Crystal & Case & Functional & Remark & Integrated absorption intensity A gained per cell, as for one IR line of equal height [km/mol] \\
\hline
a-InGaZnO₄ (6.9 OH/nm²) & gain peak (mostly the O-H stretch of hydrogen-bonded OH bonded to Ga and In) in the infrared difference spectrum (after less before, reacting groups only, field normal to the surface, 20 cm-1 line width) of the step O-H* + O-AlCl2* → (O)2AlCl* + HCl (earlier: AlCl3 monomer binds at O-H and loses Cl as HCl), 1.2 nm² surface cell & r2SCAN+rVV10 & not checked against measurements; one small patch, and a learned potential made the glass; other bonds also changed, which the equation doesn't show; the product may have lower forms & 39 \\
Mo(110) (clean) & gain peak (mostly the symmetric C-H stretch of CH3 bonded to Al) in the infrared difference spectrum (after less before, reacting groups only, field normal to the surface, 20 cm-1 line width) of the step AlMe2(OiPr) → AlMe(OiPr)* + Me*, 1.1 nm² surface cell & r2SCAN+rVV10 & not checked against measurements; the product may have lower forms & 9.2 \\
bare Al(111) & gain peak (mostly the rock of CH3 bonded to N; the higher in wavenumber of 2 such) in the infrared difference spectrum (after less before, reacting groups only, field normal to the surface, 20 cm-1 line width) of the step SiMe3(NMe2) → SiMe3* + NMe2*, 1.1 nm² cell & r2SCAN+rVV10 & not checked against measurements; the product may have lower forms & 3.6 \\
bare Si(100), with buckled dimers (p(2×2)) & gain peak (mostly the antisymmetric N-C stretch of CH3 bonded to N) in the infrared difference spectrum (after less before, reacting groups only, field normal to the surface, 20 cm-1 line width) of the step SiMe3(NMe2) → SiMe3* + NMe2*, 1.2 nm² cell & r2SCAN+rVV10 & not checked against measurements; the product may have lower forms & 1.5 \\